formula & space group & method & remark & mixing enthalpy with respect to Immm Ba$_{2}$CuO$_{3}$ and Immm Sr$_{2}$CuO$_{3}$ [meV/atom] \\
\hline
BaSrCuO$_{3}$ & C2/c, no. 15 & TM & doubtful: it includes the strain energy of another functional's geometry & 23.52 \\